First-principles data

Task: estimate the RPBE result for GB diffusion of Si in the Σ5 (310)[001] symmetric tilt GB of fcc Rh (remark: the same calculation in r2SCAN missed its lab check; may depend on the cell's width).
Answer: Em of the Si interstitial/interstitialcy along [001] 1.45 eV and Em of the Si interstitial/interstitialcy along [1-30] 1.73 eV